Formula, Case, Functional, Remark, Lower limit of log10 of the uptake rate on Ru(0001) over that on SiOCH (250 °C), Lower limit of log10 of the uptake rate on Ru(0001) over that on SiOCH (350 °C), Upper limit of log10 of the uptake rate on Ru(0001) over that on SiOCH (250 °C), Upper limit of log10 of the uptake rate on Ru(0001) over that on SiOCH (350 °C)
"bare Ru(0001) versus methylated amorphous SiO2 (a model of SiOCH), with 2.8 Si-CH3 and 1.4 OH per nm²", "initial uptake of tricarbonyl(trimethylenemethane)ruthenium after the inhibitor 3-hexyne (100 Pa; a full layer wherever it stays), precursor at 10 Pa", transition-state theory on rev-vdW-DF2//r2SCAN+rVV10 (no better than guessing on published processes), "this method missed its lab check on sticking probabilities; first steps on ideal surfaces, not a film's selectivity; one patch of a glass that a learned potential made; the limits are for a further step that takes 1 s or no time; the slab may have a lower form; this approach missed its lab check on selectivity; uptake on Ru(0001) is rough; uptake on SiOCH may be too low", -11.5, -9.7, -9.1, -5.6